| Formula | Space group | Case | Theory | Remark | Result |
|---|---|---|---|---|---|
| PdNb | P4/nmm | - | MS-PBEl | - | density of states within about 0.2 eV of the Fermi level 0.721 states/eV per atom; mean Fermi velocity 3.910 10⁵ m/s |
| Cr5B3 | I4/mcm | - | SCAN+rVV10 | - | density of states within about 0.4 eV of the Fermi level 0.734 states/eV per atom |
| AlGaMgSe2TeS | P1 | 67% unlike-species pairs, P1 ordering | B1WC | doubtful: it includes the strain energy of another functional's geometry | energy relative to the P1 order with 100% unlike pairs 1.852 meV/atom |
| Mo2TiZrSi2 | Pmn21 | - | r²SCAN | - | volume 16 Å³ per atom |
| Mo4Ru2Nb3 | P-3m1 | - | GGA-PBEsol | without LO-TO splitting | highest zone-center phonon frequency 242 cm⁻¹ |
| L12 SnPd3 | - | - | rSCAN | - | reflectance at 589 nm 68.77 %; refractive index at 589 nm 3.047; extinction coefficient at 589 nm 4.759; refractive index at 193 nm 1.431; extinction coefficient at 193 nm 1.708 |
| ordered WS1.5Se0.5 | R3m | 20% unlike-species pairs, R3m ordering | r2SCAN+D3(BJ)-ATM | - | volume 19 Å³ per atom |
| MoNb3N4 | P-6m2 | biaxially strained by +1% in the (0001) plane | CHGNet 0.3.0 (machine-learned potential) | - | volume 11 Å³ per atom |